DFT results

| Compound | Symmetry | System | Method | Remark | Result |
|---|---|---|---|---|---|
| cubic La3 Se4 | I-43d | phosphorus dopant on a selenium site, 12.5% P | HSE06 hybrid DFT | - | electronic DOS in a window of about ±0.4 eV centered on the Fermi energy 0.410 states/eV per atom |
| monoclinic As1 In5 N2 Sb2(010) slab | Cm | 6.0 Å film | r2SCAN meta-GGA | - | E_vac − E_CBM 4.36 eV |
| monoclinic Ge1 Hg4 S4 Si3 | Cm | - | DFT (PBEsol) | - | computed E_g 0.00 eV |
| Ca1 In4 Zn1 | - | slab cut parallel to the (110) plane, about 13 Å thick (on the ordered crystal's own axes), with Mg for the outermost Ca | HSE06 hybrid DFT | - | computed E_g 0.00 eV |
| monoclinic Cu3 Ni2 Pt1 | Cm | - | MACE-MPA-0 (machine-learned potential) | - | mean atomic volume 12.4 Å3/atom |
| Sn3SiGe4C8 | Fmm2 | - | PET-OMat-S (machine-learned potential) | - | mean atomic volume 13.4 Å3/atom |
| β-molybdenum diboride | - | zinc dopant on a molybdenum site, 1 in 8 | BEEF-vdW | - | substitution energy E_sub 2.93 eV |
| Cr3GaC2 | P63/mmc | neutral Cr vacancy (6-fold site), 48-atom cell | BEEF-vdW | - | electronic DOS in a window of about ±0.4 eV centered on the Fermi energy 0.805 states/eV per atom; spin polarisation near the Fermi level 30.01 %; cell spin magnetic moment 25.98 μ_B; max. atomic spin moment m_s 1.658 μ_B |
| FePd6Al | P4/mmm | Tl substituting for Al, 1 in 4 | r2SCAN meta-GGA | - | lattice parameter along the a axis 5.495 Å; c-axis length 3.897 Å; ⟨d_NN⟩ (dopant site, 12-fold coordination) 2.825 Å; change in cell volume per atom 1.836 % |
| V6WGe | Pm-3 | neutral Ge-on-V antisite, 32-atom cell | r2SCAN meta-GGA | - | electronic DOS in a window of about ±0.4 eV centered on the Fermi energy 0.875 states/eV per atom |
| monoclinic Bi1 O4 Te1 | C2 | germanium dopant on a bismuth site (site 3 of 3), 1 in 4 | DFT (PBEsol) | - | cell spin magnetic moment 1 μ_B; max. atomic spin moment m_s 0.184 μ_B |
| trigonal S6 Se1 Sn4 Te1 | P3m1 | neutral sulfur-site vacancy (site 5 of 6), 36-atom cell, from the pure elements | optB88-vdW | doubtful: it includes the strain energy of another functional's geometry | ΔE_f 1.57 eV |
| orthorhombic Si1 Ti2 Zn5 | Pbam | - | DFT (PBEsol) | - | elastic Debye temperature θ_D 471.9 K |
| monoclinic Al1 Fe2 Pd8(001) slab | C2/m | 5.8 Å film | DFT (PBEsol) | - | computed E_g 0.00 eV |
| monoclinic Cd2 Pb4 Se3 Te3 | Cm | - | r2SCAN meta-GGA | - | computed largest energy gap near the Fermi level 0.673 eV; computed occupied-unoccupied gap 0.673 eV |
| orthorhombic magnesium aluminum oxide | Cmcm | niobium dopant on a magnesium site, 1 in 10 | SCAN+rVV10 | - | cell spin magnetic moment 0.999 μ_B; max. atomic spin moment m_s 0.741 μ_B |
| hexagonal Ir1 Mn2 N1(11-20) slab | P-6m2 | 9.2 Å film | r2SCAN meta-GGA | doubtful: the cells may be in different spin or electronic states, so their differences needn't come from the stated change | net magnetic moment μ 1.26 Bohr magnetons per atom |
| orthorhombic Ba1 Cu2 Ga5(010) slab | Immm | 17.7 Å film | DFT (PBEsol) | - | electronic DOS in a window of about ±0.2 eV centered on the Fermi energy 0.324 states/eV per atom |
| tetragonal Fe1 Mn4 Ni15 | P4/mmm | cobalt dopant on a nickel site (site 4 of 6), 6.67% Co | BEEF-vdW | - | electronic DOS in a window of about ±0.4 eV centered on the Fermi energy 0.985 states/eV per atom; spin polarisation near the Fermi level -3.28 %; cell spin magnetic moment 24.44 μ_B; max. atomic spin moment m_s 3.245 μ_B |
| Pt1 Zn3 | - | slab cut parallel to the (100) plane, about 8 Å thick | HISS | - | computed E_g 0.00 eV |
| Pt2ZnGa2 | - | (100) film, about 14 Å thick (on the ordered crystal's own axes), with Sn for the outermost Ga | r2SCAN meta-GGA | - | electronic DOS in a window of about ±0.2 eV centered on the Fermi energy 0.269 states/eV per atom |
| trigonal Hf1 N3 Y2 | P-3m1 | zirconium dopant on a hafnium site, 1 in 4 | r2SCAN meta-GGA | - | lattice parameter along the a axis 3.352 Å; c-axis length 8.304 Å; ⟨d_NN⟩ (dopant site, 6-fold coordination) 2.312 Å; change in cell volume per atom 0.357 % |
| rhombohedral BiAlO3 | R3c | tantalum dopant on an aluminum site, 1 in 8 | r²SCAN+rVV10+SOC | - | substitution energy E_sub 2.07 eV |
| orthorhombic iron disilicide | - | silver dopant on an iron site (site 2 of 2), 1 in 8 | PET-OMat-S (machine-learned potential) | - | substitution energy E_sub 3.63 eV |